With DFT-HSE06, we obtain for triclinic Si₁₀GeCSn₈ (#1) (remark: doubtful: it includes the strain energy of another functional's geometry) a mixing enthalpy with respect to Cm Si₅GeSn₄ and Cm Si₅CSn₄ of 12.35 meV/atom.